| Compound | Case | Theory | Remark | Oxygen–hydrogen bond length [Å] | Distance from surface O to the bonded C atom of the adsorbate [Å] | H···O distance as donor D in D–H···O [Å] |
|---|---|---|---|---|---|---|
| α-cristobalite SiO2(101) surface with 4.9 single silanol groups per nm² | surface O atom (bonded to H, and to C of the adsorbate; donating an H bond to O; 0.5 Å above the adsorbate-free surface's top heavy atom) beside reacted HNCO (turned into CH2NO2 (with OH from the slab, on Si)), 0.61 nm⁻² coverage | r2SCAN+rVV10 | other products may be lower | 0.98 | 1.33 | 1.98 |